DFT results

wurtzite GaN (P63mc), Li on Ga's site next to O on N's site, net spin 1 μB at charge 0 and 0 μB at charge -1
functional: HISS
remark: from an extrapolated curve; such barriers missed their lab check, and real ones can be far lower
E<sub>b</sub>,p (classical, CC diagram, q = -1 before capture): 0.04 eV

α-Al2O3 (R-3c), W on Al's site, net spin 2 μB at charge +1 and 3 μB at charge 0
functional: HISS
remark: a lower state was found; such barriers missed their lab check, and real ones can be far lower
classical barrier to electron trapping by the defect in charge state +1, from configuration-coordinate curves: 2.27 eV
non-radiative electron-capture barrier by Marcus theory, starting from charge state +1: 2.41 eV

monoclinic HfO2 (P21/c), C on O's site next to La on Hf's site, on the O site with 4 Hf neighbours at a mean 2.20 Å, net spin 1 μB at charge 0 and 0 μB at charge -1
functional: HISS
remark: such barriers missed their lab check, and real ones can be far lower
classical barrier to electron trapping by the defect in charge state 0, from configuration-coordinate curves: 0.56 eV
non-radiative electron-capture barrier by Marcus theory, starting from charge state 0: 0.46 eV